Simulation summary

3C-SiC [F-43m], Er on C's site / r²SCAN / nearest-neighbour distance dNN of Er (neighbour: C), charge 0: 2.43 angstrom / Er dopant offset from the lattice site at q = 0: 0.92 angstrom